formula & space group & theory & result & lab value \\
\hline
Ge3Si7 & P1 & GFN1-xTB (tight binding) & theoretical widest DOS gap near the Fermi level E$_F$ 0.369 eV; theoretical ε(lowest unoccupied) − ε(highest occupied) 0.369 eV & Si0.70Ge0.30 (alloy, amorphous): optical gap = 1.5 eV (film, hydrogenated (a-Si1-xGex:H)) \\
W2S3Se & P3m1 & PBE+D3(BJ) & a 3.184 Å; unit-cell edge length c 24.58 Å & - \\